First-principles data

## HgGa4As4S in R3m
r2SCAN results
vibrational Helmholtz energy A_vib at 200 K: 7 meV per atom

## rhombohedral Cd5 S4 Te1 in R3m
r²SCAN+rVV10 results
vibrational Helmholtz energy A_vib at 200 K: -3 meV per atom

## AgCrP2Se6 in C2
r²SCAN+rVV10 results
vibrational Helmholtz energy A_vib at 200 K: 8 meV per atom

## hexagonal GeS (germanium monosulfide) in P6_3mc
r²SCAN+rVV10 results
vibrational Helmholtz energy A_vib at 200 K: 9 meV per atom

## orthorhombic Al1 Ba2 In1 Se5 in Cmc2_1
r²SCAN+rVV10 results
vibrational Helmholtz energy A_vib at 200 K: -7 meV per atom